Computed values

formula	space group	case	functional	result
InGa5N6	P3m1	-	DFT-PBEsol	lowest zone-centre optic mode frequency (negative when imaginary) 59.67 cm-1
ordered CaIn0.5Ga0.5As	P4mm	under 3 GPa pressure	DFT-r2SCAN	mean atomic volume 24.4 Å³/atom